First-principles data

We ran r2SCAN+rVV10 on Li3(TeO3)(OH) (P21/m) and found that its formation energy per atom is -1.76 eV/atom. When K₂UCl₈ (C2/m) is calculated with r2SCAN+rVV10, the formation energy per atom is -1.91 eV/atom. When Ca₄PtGa (C2/c) is calculated with r2SCAN, the formation energy per atom is -0.56 eV/atom. We ran r2SCAN on Pm₂GaSbO₇ (Imma) and found that its formation energy per atom is -2.75 eV/atom. When (NH₄)₂PdCl₆ (P2₁/c) is calculated with r2SCAN+rVV10, the formation energy per atom is -0.72 eV/atom. When (NH4)2PdCl6 (Fm-3m) is measured, the formation enthalpy is -244.2 kcal/mol, or -0.6229 eV/atom. When Tb₂Cu₂In (P4/mbm) is calculated with r2SCAN, the formation energy per atom is -0.45 eV/atom. When BaSr2Ca4 (P3m1) is calculated with r2SCAN, the formation energy per atom is 0.01 eV/atom. When Ce₂Si₇ (Cmmm) is calculated with r2SCAN, the formation energy per atom is -0.30 eV/atom. We ran r2SCAN on NaAcOSe (P4/nmm) and found that its formation energy per atom is -2.56 eV/atom. We ran r2SCAN+U on CsAgNpBr5 (C2/c) and found that its formation energy per atom is -1.60 eV/atom. When Ce2RhIr (P21/m) is calculated with r2SCAN, the formation energy per atom is -0.84 eV/atom. When Cu₂Au₆Sn (C2/m) is calculated with r2SCAN, the formation energy per atom is 0.00 eV/atom. We ran r2SCAN on Ba₈Rh₃Au₂ (C2/m) and found that its formation energy per atom is -0.37 eV/atom. We ran r2SCAN on La₂Co₃IrAs₄ (P-4m2) and found that its formation energy per atom is -0.78 eV/atom. We ran r2SCAN on CrPS (P2₁3) and found that its formation energy per atom is -0.66 eV/atom. When K3U3VSe8 (R-3m) is calculated with r2SCAN+rVV10, the formation energy per atom is -1.52 eV/atom. We ran r2SCAN on Pb2FePuO8 (Cmmm) and found that its formation energy per atom is -1.64 eV/atom. When Sr₄Rh₂ZrO₉ (P321) is calculated with r2SCAN, the formation energy per atom is -2.61 eV/atom. We ran r2SCAN+rVV10 on Y4PtTe2Se (P2/m) and found that its formation energy per atom is -1.65 eV/atom. When Ca2Cu3Si (P63/mmc) is calculated with r2SCAN, the formation energy per atom is -0.26 eV/atom. When TiAuB (Cmcm) is calculated with r2SCAN, the formation energy per atom is -0.72 eV/atom. We ran r2SCAN on Ba2Zn3GaAl4 (P-4m2) and found that its formation energy per atom is -0.30 eV/atom. When Sr₃Mg₆In₅ (Immm) is calculated with r2SCAN, the formation energy per atom is -0.36 eV/atom. When VCr (Imma) is calculated with r2SCAN, the formation energy per atom is 0.04 eV/atom. When Ag5Si2Te7 (Cc) is calculated with r2SCAN+rVV10, the formation energy per atom is -0.06 eV/atom. We ran r2SCAN on Ca₃MgNi (C2/m) and found that its formation energy per atom is -0.04 eV/atom. We ran r2SCAN on BaCu₆Te₆S (P2) and found that its formation energy per atom is -0.40 eV/atom. We ran r2SCAN on ScNbO₄ (C2/c) and found that its formation energy per atom is -3.33 eV/atom. We ran r2SCAN on La₄Pd₁₂Ga (Im-3m) and found that its formation energy per atom is -0.87 eV/atom. When Fe₄Al₃Ge (P4/mmm) is calculated with r2SCAN, the formation energy per atom is -0.08 eV/atom. When Ti₄Co (I4/m) is calculated with r2SCAN, the formation energy per atom is -0.12 eV/atom. When CaAgSn₃ (Cmmm) is calculated with r2SCAN, the formation energy per atom is -0.24 eV/atom.